At the GFN1-xTB (tight binding) level, PbPd₇ (space group No. 139) (remark: without LO-TO splitting) shows a top zone-centre optical mode of 181 cm-1.